Simulation summary

Si substituting for Al at the metastable Σ5 (310)[001] symmetric tilt grain boundary in θ-CuAl$_2$, most compressed Al substitutional site, solute coverage 1/0.91 nm⁻² by r2SCAN meta-GGA (remark: not checked against measurements) -> E$_{seg}$ relative to a substitutional site in bulk CuAl$_2$ (negative if bound) -0.05 eV